Calculated properties

## Ca6AlSb2 in No. 189
r2SCAN+rVV10 results
magnetic moment: 0.11 μB per atom